{"formula": "Mo_Ru in the outermost atomic layer of Ru(0001)", "xc": "RPBE on rescaled rev-vdW-DF2 geometries", "remark": "the same calculation in rev-vdW-DF2 missed its lab check on pure metals", "E_sub (Mo replacing Ru, solid Mo and Ru as references) [eV]": -0.25, "impurity segregation energy, E(this site) − E(same site type 4.2 Å deep) [eV]": -0.04}